Simulation summary

rubidium gold silver telluride Rb2AuAgTe2 (C2/m) | PBEsol | ε(0): 8.5
K2HfF4BrCl (Cm), external pressure of 6 GPa | r²SCAN | ε(0): 6.6
SrBi2HfO6 (R3), at 4 GPa | r²SCAN+D3(BJ) | ε(0): 34.4
GeInF5 (C2/c) | r²SCAN | ε(0): 10.8
SnGe2SiSe8 (P-4) | PBEsol | ε(0): 11.7
CsHO (Cmc21), +3% (001) biaxial strain | r²SCAN | ε(0): 12.7
lanthanum lutetium vanadium oxide LaLuV2O8 (I-4m2) | r²SCAN | ε(0): 12.7
cesium silver osmium oxide CsAgOsO4 (I-4) | r²SCAN (remark: doubtful) | ε(0): 6.5
zinc cadmium indium sulfide Zn3Cd2In2S8 (F222) | r²SCAN | ε(0): 9.5
cesium sodium osmium oxide CsNaOsO4 (I-4) | PBEsol (remark: doubtful) | ε(0): 4.9
Li7O2Cl3 (I4/mmm) | PBEsol | ε(0): 16.6
Rb2SiF2Cl4 (C2/m) | PBEsol | ε(0): 6.0
Rb2TlSbO4 (Imm2), in the Rb2TlPO4 lattice | r²SCAN+D3(BJ)-ATM | ε(0): 10.4
SrZnOTe (P63mc), +1.5% (10-10) biaxial strain | PBEsol | ε(0): 12.1
Mg2SnSiN4 (I-42m) | r²SCAN+D3(BJ) | ε(0): 8.8
InGaSSe2 (Cc), -0.5% (010) biaxial strain | PBEsol (remark: doubtful) | ε(0): 12.3